At the PBEsol level, Au2Cu2SnSb (R3m) shows a lowest optical phonon at the zone centre (negative if imaginary) of 46.41 cm⁻¹.

According to r2SCAN, LaScP$_2$ (R$\bar{3}$m, no. 166) has a lattice constant a of 4.038 Å, a lattice constant c of 19.67 Å, a density of 4.410 g/cm³ and a mean distance to the nearest neighbour of 2.800 Å.